Simulation summary

1. Al(CH3)3 adsorbed on Al/Ni-terminated NiAl(110) precovered with 1.8 (Cp) per nm², 1.64 nm² cell: rev-vdW-DF2 shortest Al–Ni bond length between adsorbate and surface 2.71 Å, shortest bond from adsorbate Al to surface Al 3.17 Å, d_max(Al-C) within the adsorbate 2.02 Å